Q: What does r2SCAN give for the 121Sb Mössbauer spectrum of PrZnSbO [No. 129]?
A: The antimony isomer shift referenced to InSb is 0.88 mm/s, the Sb quadrupole interaction eQV_zz is -1.42 mm/s, the main component Vzz of the EFG tensor at Sb is 3.23 ×10²¹ V/m² and the ηQ(Sb) is 0.00.

Task: estimate the r2SCAN+rVV10 result for the 121Sb Mössbauer spectrum of Al₂SbAs [No. 115].
Answer: antimony isomer shift referenced to InSb 1.65 mm/s, Sb quadrupole interaction eQV_zz -1.76 mm/s, main component Vzz of the EFG tensor at Sb 4.00 ×10²¹ V/m² and ηQ(Sb) 0.00

Q: What does r2SCAN give for the 121Sb Mössbauer spectrum of Cr₂PaSbO₈ [No. 119]?
A: The antimony isomer shift referenced to InSb is -11.10 mm/s, the Sb quadrupole interaction eQV_zz is -2.00 mm/s, the main component Vzz of the EFG tensor at Sb is 4.56 ×10²¹ V/m² and the ηQ(Sb) is 0.00.

Task: estimate the r2SCAN result for the 121Sb Mössbauer spectrum of Ba₂Sn₈Sb [No. 2].
Answer: antimony isomer shift referenced to InSb -2.24 mm/s, Sb quadrupole interaction eQV_zz 11.88 mm/s, main component Vzz of the EFG tensor at Sb -27.1 ×10²¹ V/m² and ηQ(Sb) 0.29

Q: What does r2SCAN give for the 121Sb Mössbauer spectrum of Mn₂PtSb₆ [No. 162]?
A: The antimony isomer shift referenced to InSb is -0.79 mm/s, the Sb quadrupole interaction eQV_zz is -7.48 mm/s, the main component Vzz of the EFG tensor at Sb is 17.1 ×10²¹ V/m² and the ηQ(Sb) is 0.83.

Q: What does r2SCAN+rVV10 give for the 121Sb Mössbauer spectrum of Mg₃BiSb [No. 11]?
A: The antimony isomer shift referenced to InSb is 1.47 mm/s, the Sb quadrupole interaction eQV_zz is -1.78 mm/s, the main component Vzz of the EFG tensor at Sb is 4.06 ×10²¹ V/m² and the ηQ(Sb) is 0.76.

Q: What does r2SCAN give for the 121Sb Mössbauer spectrum of V6GeSb [Pm-3]?
A: The antimony isomer shift referenced to InSb is 3.48 mm/s and the Sb quadrupole interaction eQV_zz is 0.00 mm/s.

Task: estimate the r2SCAN+rVV10 result for the 121Sb Mössbauer spectrum of C₆H₁₅SSb [No. 159].
Answer: antimony isomer shift referenced to InSb 2.71 mm/s, Sb quadrupole interaction eQV_zz -3.17 mm/s, main component Vzz of the EFG tensor at Sb 7.23 ×10²¹ V/m² and ηQ(Sb) 0.00

Task: estimate the r2SCAN result for the 121Sb Mössbauer spectrum of Ti2VSb [P42/mmc].
Answer: antimony isomer shift referenced to InSb 3.12 mm/s, Sb quadrupole interaction eQV_zz 2.17 mm/s, main component Vzz of the EFG tensor at Sb -4.94 ×10²¹ V/m² and ηQ(Sb) 0.93

Q: What does r2SCAN+rVV10 give for the 121Sb Mössbauer spectrum of SrCuSbSe3 [P21/m]?
A: The antimony isomer shift referenced to InSb is -8.44 mm/s, the Sb quadrupole interaction eQV_zz is 2.43 mm/s, the main component Vzz of the EFG tensor at Sb is -5.55 ×10²¹ V/m² and the ηQ(Sb) is 0.22.

Q: What does r2SCAN give for the 121Sb Mössbauer spectrum of RhSnSb [No. 14]?
A: The antimony isomer shift referenced to InSb is -0.33 mm/s, the Sb quadrupole interaction eQV_zz is -7.67 mm/s, the main component Vzz of the EFG tensor at Sb is 17.5 ×10²¹ V/m² and the ηQ(Sb) is 0.84.

Task: estimate the r2SCAN result for the 121Sb Mössbauer spectrum of Sc₅Sb₂As₂ [No. 64].
Answer: antimony isomer shift referenced to InSb 1.43 mm/s, Sb quadrupole interaction eQV_zz 2.83 mm/s, main component Vzz of the EFG tensor at Sb -6.45 ×10²¹ V/m² and ηQ(Sb) 0.68

Task: estimate the r2SCAN+rVV10 result for the 121Sb Mössbauer spectrum of Fr₂LiSbBr₆ [No. 225].
Answer: antimony isomer shift referenced to InSb -9.81 mm/s and Sb quadrupole interaction eQV_zz 0.00 mm/s

Q: What does r2SCAN+rVV10 give for the 121Sb Mössbauer spectrum of SrAu₂BiSb [No. 11]?
A: The antimony isomer shift referenced to InSb is 0.64 mm/s, the Sb quadrupole interaction eQV_zz is 2.82 mm/s, the main component Vzz of the EFG tensor at Sb is -6.43 ×10²¹ V/m² and the ηQ(Sb) is 0.59.

Task: estimate the r2SCAN result for the 121Sb Mössbauer spectrum of NaRa₄Sb₃O₁₂ [No. 229].
Answer: antimony isomer shift referenced to InSb 6.59 mm/s, Sb quadrupole interaction eQV_zz 14.59 mm/s, main component Vzz of the EFG tensor at Sb -33.3 ×10²¹ V/m² and ηQ(Sb) 0.00

Task: estimate the r2SCAN result for the 121Sb Mössbauer spectrum of Pd₂TiSb [No. 123].
Answer: antimony isomer shift referenced to InSb 1.48 mm/s, Sb quadrupole interaction eQV_zz -8.52 mm/s, main component Vzz of the EFG tensor at Sb 19.4 ×10²¹ V/m² and ηQ(Sb) 0.00

Q: What does r2SCAN give for the 121Sb Mössbauer spectrum of CoIrSb₂ [No. 164]?
A: The antimony isomer shift referenced to InSb is 1.50 mm/s, the Sb quadrupole interaction eQV_zz is -2.99 mm/s, the main component Vzz of the EFG tensor at Sb is 6.82 ×10²¹ V/m² and the ηQ(Sb) is 0.03.

Q: What does r2SCAN+rVV10 give for the 121Sb Mössbauer spectrum of Li₃BaSr₂BiSb₂ [No. 38]?
A: The antimony isomer shift referenced to InSb is 1.41 mm/s, the Sb quadrupole interaction eQV_zz is 3.11 mm/s, the main component Vzz of the EFG tensor at Sb is -7.10 ×10²¹ V/m² and the ηQ(Sb) is 0.49.

Q: What does r2SCAN+rVV10 give for the 121Sb Mössbauer spectrum of RbVSbI₆ [No. 149]?
A: The antimony isomer shift referenced to InSb is -8.51 mm/s, the Sb quadrupole interaction eQV_zz is -0.63 mm/s, the main component Vzz of the EFG tensor at Sb is 1.43 ×10²¹ V/m² and the ηQ(Sb) is 0.17.

Task: estimate the r2SCAN result for the 121Sb Mössbauer spectrum of GdZnSbO [P4/nmm].
Answer: antimony isomer shift referenced to InSb 0.78 mm/s, Sb quadrupole interaction eQV_zz -2.92 mm/s, main component Vzz of the EFG tensor at Sb 6.66 ×10²¹ V/m² and ηQ(Sb) 0.00

Task: estimate the r2SCAN result for the 121Sb Mössbauer spectrum of MgZrSb [No. 139].
Answer: antimony isomer shift referenced to InSb 1.53 mm/s, Sb quadrupole interaction eQV_zz 3.97 mm/s, main component Vzz of the EFG tensor at Sb -9.05 ×10²¹ V/m² and ηQ(Sb) 0.00

Task: estimate the r2SCAN result for the 121Sb Mössbauer spectrum of Sr₂Rh₄Bi₃Sb [No. 115].
Answer: antimony isomer shift referenced to InSb 1.02 mm/s, Sb quadrupole interaction eQV_zz 6.45 mm/s, main component Vzz of the EFG tensor at Sb -14.7 ×10²¹ V/m² and ηQ(Sb) 0.00

Task: estimate the r2SCAN result for the 121Sb Mössbauer spectrum of Eu2InSbO7 [Imma].
Answer: antimony isomer shift referenced to InSb 8.01 mm/s, Sb quadrupole interaction eQV_zz -5.13 mm/s, main component Vzz of the EFG tensor at Sb 11.7 ×10²¹ V/m² and ηQ(Sb) 0.37

Q: What does r2SCAN+rVV10 give for the 121Sb Mössbauer spectrum of La3YSb2 [Ibam]?
A: The antimony isomer shift referenced to InSb is 1.49 mm/s, the Sb quadrupole interaction eQV_zz is -1.65 mm/s, the main component Vzz of the EFG tensor at Sb is 3.77 ×10²¹ V/m² and the ηQ(Sb) is 0.13.